Calculated properties

At the DFT (PBEsol) level, a sheet of Sn3S4Se2 shows an electron affinity (EA) of 5.21 eV.
According to rSCAN, KH₂PO₃S (space group #8) (biaxial ε∥ = +1%, (100) plane) has a hole effective mass (harmonic mean over directions) of 7.078 m_0.
At the HSEsol level, a 2D slab of BiIn₂SbTe₆ (uniaxial strain of -2% parallel to the shortest primitive vector) (remark: doubtful: the step to a band edge, which was taken from another method's bands, may not hold here) shows a VBM depth below vacuum of 5.50 eV.
At the PBE+D3(BJ) level, HfSnS2Se2 (space group Pm) (at 4 GPa) shows a calculated Eg of 0.00 eV.